Calculated properties

Task: estimate the rev-vdW-DF2 result for the dissociation of adsorbed CN into C and N adatoms on Ir(111) at an initial N coverage of 5.8 nm⁻² (periodic surface cell of 1.03 square nanometres) (remark: the barrier may be too high, as the path starts above the reactants' lowest state).
Answer: C-N bond length in the transition state (breaking bond) 1.88 angstrom, imaginary frequency of the transition state (magnitude, rigid slab) 525 cm⁻¹, net Bader charge of the adsorbate at the transition state -0.82 e and change in forward activation energy on including zero-point energy -0.08 eV

Q: What does rev-vdW-DF2 give for the elementary step CH₃N(CH)CHC(CH₂)O* → CH₃NCHC(CH₂)O* + CH* over (Ni,Si)-terminated NiSi(010) indexed with b < a < c?
A: The C-N bond length in the transition state (breaking bond) is 2.34 angstrom, the imaginary frequency of the transition state (magnitude, rigid slab) is 312 cm⁻¹, the net Bader charge of the adsorbate at the transition state is -2.94 e and the change in forward activation energy on including zero-point energy is -0.14 eV.